| crystal | space group | theory | average distance between Sr and its 12 nearest neighbours [Å] | average distance between Ca and its 12 nearest neighbours [Å] |
|---|---|---|---|---|
| ordered Sr<sub>0.75</sub>Ca<sub>0.25</sub>O<sub>3</sub> | C2 | DFT-HSE06 | 2.794 | 2.714 |